Computed values

We ran PBE0-D3(BJ)//ωB97X-D3(BJ) on the protolysis reaction WBr5(g) + (CH3)3CNH2(g) → W((CH3)3CNH)Br4(g) + HBr(g) (remark: the same calculation in ωB97M-V missed its lab check on activation energies; strong spin-orbit coupling is left out) and found that its activation enthalpy at 298 K (from separated reactants, doublet path) is 13.8 kJ/mol.

When the ligand-exchange reaction Mo(C3H5)(C5H5)(CO)2 + SiCl4 → MoCl(C5H5)(CO)2 + SiCl3CH2CHCH2 in the gas phase is calculated with PBE0-D3(BJ)//ωB97X-D3(BJ) (remark: not checked against measurements; part of the path wasn't followed, so the barrier may be higher), the activation enthalpy at 298 K (from separated reactants, singlet path) is 159.9 kJ/mol.

We ran PW6B95-D3(BJ)//ωB97X-D3(BJ) on the gas-phase ligand exchange W(CH3)6 + SiH2Cl2 → W(CH3)5Cl + SiH2ClCH3 (remark: not checked against measurements) and found that its activation enthalpy at 298 K (from separated reactants, singlet path) is 119.6 kJ/mol.

When SnCl2 + CH3 → SnCl + CH3Cl (abstraction, gas phase) is calculated with PW6B95-D3(BJ)//ωB97X-D3(BJ) (remark: the same calculation in ωB97M-V missed its lab check on activation energies), the activation enthalpy at 298 K (from separated reactants, doublet path) is 56.2 kJ/mol.

We ran CCSD(T)//ωB97X-D3(BJ) on the reaction of GeH4 with (CH3)3CNH2 to form GeH3NHC(CH3)3 and H2 in the gas phase (remark: the same calculation in ωB97M-V missed its lab check on activation energies; its basis overbinds saddles with such heavy atoms, so the barrier is probably too low) and found that its activation enthalpy at 298 K (from separated reactants, singlet path) is 197.8 kJ/mol.

We ran ωB97M-V//ωB97X-D3(BJ) on IrCl3 + SiH2Cl2 → Ir(SiH2Cl)Cl4 (gas phase, oxidative addition) (remark: this method missed its lab check on activation energies; strong spin-orbit coupling is left out) and found that its activation enthalpy at 298 K (from separated reactants, triplet path) is -3.3 kJ/mol.

When the reaction of Si(NH2)(OCH3)3 with NH3 to form Si(NH2)2(OCH3)2 and CH3OH in the gas phase is calculated with CCSD(T)//ωB97X-D3(BJ) (remark: the same calculation in ωB97M-V missed its lab check on activation energies), the activation enthalpy at 298 K (from separated reactants, singlet path) is 110.3 kJ/mol.

We ran PW6B95-D3(BJ)//ωB97X-D3(BJ) on the homogeneous gas-phase silylation step CoCl2 + SiHCl3 → Co(SiCl3)Cl + HCl (remark: not checked against measurements; the saddle lies below the separated products) and found that its activation enthalpy at 298 K (from separated reactants, quartet path) is 115.0 kJ/mol.